compound, symmetry, theory, remark, result
ordered Mg₀.₂₅Hg₀.₇₅Te, "I4̄2m, No. 121", r2SCAN+rVV10 and r2SCAN, signs depend on the cell's orientation, piezoelectric matrix element e14 (stress-charge form) 0.09 C/m2; piezoelectric matrix element e36 (stress-charge form) 0.09 C/m2
Sr₂YCu₂AlO₇, "Ima2, No. 46", r2SCAN and HSE06, signs depend on the cell's orientation, piezoelectric matrix element e15 (stress-charge form) 0.17 C/m2; piezoelectric matrix element e24 (stress-charge form) 0.05 C/m2; piezoelectric matrix element e31 (stress-charge form) 0.25 C/m2; piezoelectric matrix element e32 (stress-charge form) -0.11 C/m2; piezoelectric matrix element e33 (stress-charge form) -0.59 C/m2
CaSc₂HfO₆, "R3, No. 146", r²SCAN, signs depend on the cell's orientation, piezoelectric matrix element e11 (stress-charge form) -0.27 C/m2; piezoelectric matrix element e14 (stress-charge form) 0.05 C/m2; piezoelectric matrix element e15 (stress-charge form) 0.17 C/m2; piezoelectric matrix element e22 (stress-charge form) 0.05 C/m2; piezoelectric matrix element e31 (stress-charge form) 0.16 C/m2; piezoelectric matrix element e33 (stress-charge form) 0.79 C/m2
AgAlSiTe₄, "I4̄, No. 82", r2SCAN+rVV10 and r2SCAN, signs depend on the cell's orientation, piezoelectric matrix element e14 (stress-charge form) 0.07 C/m2; piezoelectric matrix element e15 (stress-charge form) 0.03 C/m2; piezoelectric matrix element e31 (stress-charge form) 0.02 C/m2; piezoelectric matrix element e36 (stress-charge form) 0.04 C/m2